First-principles data

Task: estimate the DFT (r2SCAN) result for orthorhombic Sc3Se4(010) (space group Cmmm).
Answer: work function 4.19 eV

Q: What does DFT (r2SCAN) give for orthorhombic BaCd4Al12Se9S12 (space group Fmm2)?
A: The formation energy is -1.13 eV per atom.

Task: estimate the DFT (r2SCAN) result for HoNi6Pt24Pb (space group P4/mmm) (remark: 4f moments left out).
Answer: net magnetic moment 0.00 μB per atom

Q: What does DFT (r2SCAN) give for orthorhombic Ag2AuGe (space group Pmmn)?
A: The calculated band gap is 0.00 eV.

Q: What does DFT (r2SCAN) give for orthorhombic NaMgB13C (space group Ima2)?
A: The electronic permittivity by r2SCAN is 7.71.

Q: What does hybrid DFT (HSE06) give for monoclinic SrSiP2 (space group C2/c)?
A: The calculated least direct gap is 1.61 eV and the calculated band gap with spin-orbit coupling is 1.57 eV.

Task: estimate the DFT (r2SCAN) result for Cu3PSe2S2 (space group Pc).
Answer: shear modulus 35 GPa and Young's modulus 91 GPa

Task: estimate the DFT (r2SCAN) result for Sc3Zr6Hg4B16 (space group C2/m).
Answer: volume 12.5 Å³ per atom

Q: What does hybrid DFT (HSE06) give for triclinic Zn11SnTe8Se4 (space group P1)?
A: The calculated least direct gap is 2.19 eV.

Task: estimate the DFT (r2SCAN) result for orthorhombic La3Ru(001) (space group Pnma).
Answer: work function 2.98 eV

Q: What does DFT (r2SCAN) give for orthorhombic Tl2Ir2O7 (space group Imma)?
A: The density is 11.14 g/cm³, the energy above competing phases is 24 meV/atom, the cohesive energy is 4.38 eV/atom and the states at Fermi level is 0.28 per eV per atom.

Q: What does DFT (r2SCAN) give for MgCo8CdB8 (space group P21/m)?
A: The bulk modulus is 198 GPa.

Q: What does DFT (r2SCAN) give for orthorhombic Cs2Li2CuGaS4(112) (space group Ibam)?
A: The surface energy is 0.39 J/m².

Q: What does r2SCAN+rVV10 give for orthorhombic HfBi2(110) (space group Pnnm)?
A: The work function is 4.49 eV.

Task: estimate the DFT (r2SCAN) result for tetragonal TaGaAl2(110) (space group I4/mmm).
Answer: work function 3.96 eV

Q: What does DFT (r2SCAN) give for Ag3AlO4 (space group P-43n) (remark: the magnetic order is undecided)?
A: The net magnetic moment is 0.25 μB per atom.